When BaSrI4 (R-3m) is calculated with HSE12, the atomic volume is 45.3 Å3/atom.
When Ta6AlSn (Pm-3) is calculated with GGA-PBEsol, the atomic volume is 17.7 Å3/atom.
When CaPb2SnTe4 (P4/mmm, no. 123) (+1.2% (001) biaxial strain) is calculated with DFT-LDA, the atomic volume is 32.2 Å3/atom.
When Mg3Zn4S5Se2 (R3m, no. 160) is calculated with r²SCAN, the atomic volume is 21.8 Å3/atom.